According to HSE06-D3(BJ)//r2SCAN+rVV10 with a CCSD(T) cluster correction, the etch step (*O)3Si(CF3) + HF(g) + H2O(g) → (*O)2SiF(CF3) + *OH + H2O(g) (HF breaking the Si-O back bond, with H2O as the proton's relay) on hydroxylated α-cristobalite SiO2(101) (4.9 OH/nm², single silanols) (1.63 nm² slab model) (remark: not checked against measurements; a better way to the gas may need less; the product is barely a minimum) has a desorption energy E_des of the volatile product of 0.63 eV.